Computed values

compound & space group & case & functional & adsorption energy of atomic hydrogen on a surface anion [eV] \\
\hline
(01$\bar{1}$2)-oriented ZnNiAl$_{4}$O$_{8}$ surface & F$\bar{4}$3m, #216 & - & r²SCAN+U & -0.81 \\
(011)-oriented GdMo$_{5}$O$_{8}$ surface & P2$_{1}$/c, #14 & on: anion & r²SCAN+U & -0.57 \\
(100)-oriented Bi$_{10}$Mo$_{3}$O$_{24}$ surface & C2, #5 & - & r²SCAN & -0.12 \\
(20$\bar{3}$)-oriented Fe$_{8}$O$_{9}$ surface & P$\bar{1}$, #2 & - & r²SCAN+U & -0.82 \\
(100)-oriented ZnV$_{3}$O$_{7}$ surface & Pnma, #62 & - & r²SCAN+U & -0.09 \\
Li2V3Si3O10 & C2/c & (10-1) surface & r²SCAN+U & 1.13 \\
(100)-oriented V$_{3}$O$_{7}$ surface & C2/c, #15 & on: anion, u: V 2 & r²SCAN+U with 2 eV on V & -1.40 \\
(010)-oriented HfSnO$_{4}$ surface & P2/c, #13 & on: anion & r²SCAN & -0.55 \\
(101) LiNiSbO4 surface & Imma & - & r²SCAN+U & -0.66 \\
(100)-oriented Bi$_{2}$Fe$_{4}$O$_{9}$ surface & Pbam, #55 & - & r²SCAN+U & -1.09 \\
(11$\bar{2}$0)-oriented K$_{2}$BaMnV$_{2}$O$_{8}$ surface & P$\bar{3}$m1, #164 & - & r²SCAN+U & 0.21 \\
(11$\bar{2}$0)-oriented Sr$_{2}$BiSbO$_{6}$ surface & R$\bar{3}$, #148 & on: anion & r²SCAN & -0.14 \\